Computed values

PBEsol run on Ba2Cu3AgO4 in C2/m, ε = +2% along [010], all other strain components zero finished: calculated smallest direct gap = 1.410 eV
HSE06 run on BaPdS2O6 in C2/c finished: calculated smallest direct gap = 3.379 eV
mBJ run on ordered Hg0.75Zn0.25S0.25Te0.75 in R3m, (11-20) biaxial strain, ε = -1.2% finished: calculated smallest direct gap = 0.730 eV
GW (G0W0 from r2SCAN) run on InBAl6N8 in P3m1 finished: calculated smallest direct gap = 2.512 eV
HSE06 run on greenockite (cadmium sulfide), [0001], [1-100] shear strain component = +2.25% finished: calculated smallest direct gap = 1.968 eV; vs measured: unstrained CdS (wurtzite, P63mc): band gap = 2.41 eV (300 K)
evGW@r2SCAN run on ordered Ge0.2Si0.8 in I-4m2, pressurized to 1.5 GPa finished: calculated smallest direct gap = 1.124 eV
r2SCAN run on Cu2HgBrCl2I in P1 finished: calculated smallest direct gap = 0.476 eV
HSE06 run on YAgS2 in Pmm2, on the lattice of YAgSe2 finished: calculated smallest direct gap = 1.761 eV
DD-RSH-CAM+SOC run on SrSbNO2 in Ima2 finished: calculated smallest direct gap = 2.018 eV
revM11 run on Mg3SSe2 in P3m1 finished: calculated smallest direct gap = 8.317 eV
PBE0 run on Ga4N2PAs in I-4 finished: calculated smallest direct gap = 2.556 eV
SCAN run on ScSbO4 in Cmmm, uniaxial strain ε = -0.8% along [010] finished: calculated smallest direct gap = 2.173 eV